First-principles data

formula & symmetry & case & theory & remark & result \\
\hline
Ru(0001) with a quarter monolayer of atomic oxygen adsorbed at hcp hollows in a (2×2) arrangement & - & Si atom (bonded to H and 2 N, and to 2 Ru of the surface) of intact adsorbed SiH2(NEt2)2, adsorption density 0.57 nm⁻² & PBEsol ΔSCF on r2SCAN+rVV10 geometries & its lab check passed, but had no case like this; partly dissociated, with a bond stretched by over 18%; at best metastable, as a reacted form is lower; a bond of the surface opens & Si 2p3/2 binding energy (referenced to the Fermi level, calibrated to one measured line) 100.58 eV \\
anatase TiO2 (I41/amd) with Ge/(Ge+Ti) = 1.56% (4.6×10²⁰ cm⁻³) & - & without spin-orbit coupling, periodic arrangement of neutral dopant atoms, undoped bulk r2SCAN cell dimensions & TASK on r2SCAN geometries & the same calculation in HSE06 missed its lab check & calculated dopant-induced band-gap change ΔEg between host-derived band edges 0.020 eV \\
(100) surface of β-ZrF4 & - & reaction Zr* + 4 F* + 3 Htfac(g) → Zr vacancy + ZrF(tfac)3(g) + 3 HF(g) (tfac = trifluoroacetylacetonate) at a top Zr atom (originally bonded to 6 F), cell area 1.54 nm² & rev-vdW-DF2//r2SCAN+rVV10 & r2SCAN+rVV10 missed its lab check on which materials etch & overall ΔE per removed atom 2.54 eV \\
Os & P63/mmc & stretched along [2-1-10], otherwise unconstrained & r2SCAN & - & [0001] lateral strain at a longitudinal tensile strain of 13.8% -3.2 %; [0001] lateral strain at a longitudinal tensile strain of 15% -3.6 % \\
α-quartz SiO2 & P3221 & Zr on Si's site next to interstitial O, charge +1, spin 1/2, about C1 symmetry, nucleus: Si with 4 O at 1.60 to 1.63 Å, 4.16 Å from the atom with the most spin & PBEsol on HSE06 geometries & the isotropic part lacks core polarization & isotropic part of the ²⁹Si hyperfine tensor -0.40 MHz; ²⁹Si dipolar hyperfine coupling T (A∥ = a_iso + 2T) -0.24 MHz \\
first transition state in the aqueous cleavage of the Si-Si bond of SiH(OH)2-SiH3 (a cluster model of silicon) by F⁻ with NH4⁺ & - & 3 further explicit waters, etchant at 1 mol/L, its parts already together, associative path; at this point: Si-F forms & ωB97M-V/SMD//B3LYP-D4 & - & Wiberg bond order (WBO) of the silicon–silicon bond to the leaving group 0.93; partial charge on the central Si from IAO population analysis 1.23 e; IAO charge q(Si) of the leaving atom 0.33 e; Wiberg bond index (WBI) for the incipient Si–F bond 0.18 \\
fourth first-order saddle point for rupture of the Si-Ge bond of the SiF3-Ge(GeH3)3 cluster (a model of SiGe) by HF2⁻ in aqueous solution & - & 3 further explicit waters, etchant at 1 mol/L, associative path; at this point: H transfer & B3LYP-D4/C-PCM & - & distance between the central Si and the leaving Ge 4.539 Å; unsigned wavenumber of the imaginary mode 1266 cm⁻¹ \\
an extra Mn atom in hydrogenated amorphous silicon carbonitride (SiCN:H) with 39% H & - & mean over cells' lowest sites & r2SCAN+rVV10 on r2SCAN geometries & not checked against measurements; the glass is a bond-switching model & (+2/0) CTL above the VBM 1.07 eV \\
interstitial oxygen near the interfaces of a HfO2/SiO2 bilayer dielectric on Si(110) & - & depth 0.0 Å in a-SiO2 from interface 1, top Si(110) face/SiO2, binds to 2 Si in charge state +2 and to 2 Si in charge state 0 & HSE06 & one site in one model; shallow levels aren't counted & charge state of lowest formation energy over the whole Si band gap 0.00 e \\
AlN(10-10) surface with every top-layer Al capped by one OH and every top-layer N capped by one H & - & reaction O-H* + Ti(NMe2)4 → O-Ti(NMe2)3* + HNMe2 (first ligand exchange), surface supercell of 0.93 nm² & RPBE//r2SCAN+rVV10 & r2SCAN+rVV10 missed its lab check on barriers; a lower path may exist & Ea from the adsorbed state 0.22 eV; transition-state energy relative to the separated reactants 1.41 eV; energetic span δE, max(Ej − Ei) with state j after state i, desorption included 1.41 eV \\
bulk solid CdF2 & Fm-3m & etch reaction CdF2(s) + CO(g) → CdF2(CO)(g) & HSE06-D3(BJ)//r2SCAN+rVV10 & only r2SCAN+rVV10 has a lab check's verdict & overall ΔE per removed atom 2.74 eV \\
ordered Mg0.5Zn0.5Se & P-4m2 & rhenium-on-zinc substitution (Re_Zn), ordered alloy & r2SCAN+rVV10 & - & Q_Bader(Re), q = +3 1.07 e; Q_Bader(Re), q = +2 0.96 e; Q_Bader(Re), q = +1 0.83 e; Q_Bader(Re), q = -1 0.14 e \\
NH2/NH-terminated β-Si3N4(0001) (6.0 NH2/nm², 6.0 NH/nm²) & - & etch step (*N)2SiF2 + HCl(g) + NH3(g) → (*N)SiClF2 + *NH + NH3(g) (HCl breaking the Si-N back bond, with NH3 as the proton's relay; once the site has reacted with 1 HF; the site also has a dative bond to *NH2), in-plane cell area of 1.50 nm² & transition-state theory on HSE06-D3(BJ)//r2SCAN+rVV10 with a ωB97M-V cluster correction & r2SCAN+rVV10 missed its lab check on barriers; a higher saddle may lie on the way; other bonds change too; the saddle covers only a later part of the step & log₁₀[k(25 °C)/s⁻¹] for reaction from the adsorbed complex -36.3; log₁₀[k(250 °C)/s⁻¹] for reaction from the adsorbed complex -16.0; log₁₀[k(600 °C)/s⁻¹] for reaction from the adsorbed complex -5.2 \\
water attack on the Si-H bond of the SiH2(GeH3)-H cluster (model for SiGe), aided by H3PO4, in aqueous solution & - & direct mechanism with no adduct intermediate, 3 additional explicit waters, etchant concentration 1 mol/L & LC-ωPBE-D3(BJ)/SMD//B3LYP-D4 & this method missed its lab check; the change with temperature is unreliable & lg(k/s⁻¹) per bond from Eyring theory at 80 °C and c(etchant) = 1 mol/L -8.3; lg(k/s⁻¹) per bond from Eyring theory at 160 °C and c(etchant) = 1 mol/L -6.2 \\
C at an interstitial site near the interface between (11-20)-oriented 4H-SiC and its SiO2 overlayer & - & 6.3 Å from interface 2 inside 4H-SiC, 1 C + 2 Si bonds in charge state +2, 1 C + 3 Si in charge state -2 & HSE06 & one site in one model; this method missed its lab check & vertical transition level for charge +2 to +1 above the VBM of 4H-SiC 1.46 eV; reorganization energy in the final charge state, q = +2 → +1 0.56 eV; vertical transition level for charge +1 to +2 above the VBM of 4H-SiC 0.35 eV; reorganization energy in the final charge state, q = +1 → +2 0.55 eV; configuration coordinate displacement ΔQ for the +2/+1 transition 1.7 amu^½ Å \\
Si40O40N18C10H14 model of amorphous SiOCN with 11 at.% hydrogen & - & reaction Si-C + HCl → Si-Cl + H-C of one molecule with one Si-C bond, at one 1.98 Å bond picked for a low product, with the attacked Si bonded to 2 O, 1 N and 1 C, and the leaving C to 2 H and 2 Si at angles of 97°, 109° and 140° to the bond, before the molecule comes & r2SCAN+rVV10 & the glass is a bond-switching model & attacked-Si Bader charge 3.04 e; net Bader charge on the departing C -1.33 e \\